DFT results

Na3MnOS3 (Cmc21) | r2SCAN shifted to the HSE06 gap | refractive index at long wavelengths 2.25 | electronic permittivity 5.06 | refractive index at 589 nm 2.68 | birefringence at long wavelengths 0.295 | birefringence at 589 nm 0.703 | onset of direct absorption at 1 per μm 1.84 eV
PdRa2H6 (Cmce) | r2SCAN shifted to the HSE06 gap | refractive index at long wavelengths 2.21 | electronic permittivity 4.88 | refractive index at 589 nm 2.41 | birefringence at long wavelengths 0.160 | birefringence at 589 nm 0.314 | Abbe number 5.7
C18H18S4 (P21/c) | r2SCAN+rVV10 shifted to the HSE06 gap | refractive index at long wavelengths 1.96 | electronic permittivity 3.83 | refractive index at 589 nm 2.06 | birefringence at long wavelengths 0.364 | birefringence at 589 nm 0.445 | Abbe number 10
NpBa2LiO6 (C2/m) | r2SCAN shifted to the HSE06 gap | refractive index at long wavelengths 2.05 | electronic permittivity 4.20 | refractive index at 589 nm 2.11 | birefringence at long wavelengths 0.005 | birefringence at 589 nm 0.005 | Abbe number 23
EuHI (P4/nmm) | r2SCAN+rVV10 shifted to the HSE06 gap | refractive index at long wavelengths 2.16 | electronic permittivity 4.67 | refractive index at 589 nm 2.30 | birefringence at long wavelengths 0.032 | birefringence at 589 nm 0.040 | onset of direct absorption at 1 per μm 2.63 eV
AgScSe2 (P212121) | r2SCAN shifted to the HSE06 gap | refractive index at long wavelengths 2.95 | electronic permittivity 8.70 | refractive index at 589 nm 3.51 | birefringence at long wavelengths 0.103 | birefringence at 589 nm 0.164 | onset of direct absorption at 1 per μm 2.17 eV
AgNiSO4F (P-1) | r2SCAN+U shifted to the HSE06 gap | refractive index at long wavelengths 1.73 | electronic permittivity 2.99 | refractive index at 589 nm 1.75 | birefringence at long wavelengths 0.025 | birefringence at 589 nm 0.028 | Abbe number 59
Cu(C2SO4F3)2·4H2O (P-1) | r2SCAN+rVV10 shifted to the HSE06 gap | refractive index at long wavelengths 1.51 | electronic permittivity 2.28 | refractive index at 589 nm 1.52 | birefringence at long wavelengths 0.130 | birefringence at 589 nm 0.135 | Abbe number 77
Sr3As2F (C2/c) | r2SCAN+rVV10 shifted to the HSE06 gap | refractive index at long wavelengths 2.53 | electronic permittivity 6.41 | refractive index at 589 nm 2.89 | birefringence at long wavelengths 0.209 | birefringence at 589 nm 0.640 | onset of direct absorption at 1 per μm 1.67 eV
Cs3Pa2UAs6 (C2/m) | r2SCAN+rVV10 shifted to the HSE06 gap | refractive index at long wavelengths 3.10 | electronic permittivity 9.63 | refractive index at 589 nm 3.74 | birefringence at long wavelengths 0.640 | birefringence at 589 nm 0.771 | onset of direct absorption at 1 per μm 1.50 eV
C2H6O (Pc) | r2SCAN+rVV10 shifted to the HSE06 gap | refractive index at long wavelengths 1.51 | electronic permittivity 2.27 | refractive index at 589 nm 1.52 | birefringence at long wavelengths 0.016 | birefringence at 589 nm 0.016 | Abbe number 78
CaTiTeO6 (P312) | r2SCAN shifted to the HSE06 gap | refractive index at long wavelengths 1.94 | electronic permittivity 3.78 | refractive index at 589 nm 1.99 | birefringence at long wavelengths 0.132 | birefringence at 589 nm 0.147 | Abbe number 30